First-principles data

formula & space group & system & theory & E$_{form}$ [eV/atom] \\
\hline
Ag16CdBe7Ge8S32 & I-4 & - & r²SCANh & -0.55 \\
Sc$_2$BC$_2$ & I4/mmm, no. 139 & - & DFT (r2SCAN) & -0.70 \\
BaLu7Nb8C16 & P-1 & no spin & DFT (r2SCAN) & -0.46 \\
In$_5$P$_3$Te$_3$ & Cm, no. 8 & - & r²SCAN+rVV10 & -0.36 \\
Sm$_3$Bi$_5$O$_{12}$ & P1, no. 1 & - & hybrid DFT (HSE06) & -1.98 \\
InSiSe$_3$ & P$\bar{3}$1m, no. 162 & - & HSE06+D3 & -0.60 \\
MgNiIn & Fddd, no. 70 & - & DFT (PBEsol) & -0.23 \\
O3-type KCrO$_2$ & - & - & DFT (r2SCAN) & -2.15 \\
HgCdSeS & R3m & - & HSE06+D3 & -0.49 \\
Sc$_3$ZrO & Cm, no. 8 & - & DFT (PBEsol) & -1.22 \\
ZnSnSbAs & Cc, no. 9 & - & r²SCANh & -0.19 \\
Zn$_2$FeSbO$_6$ & R3, no. 146 & - & hybrid DFT (HSE06) & -1.53 \\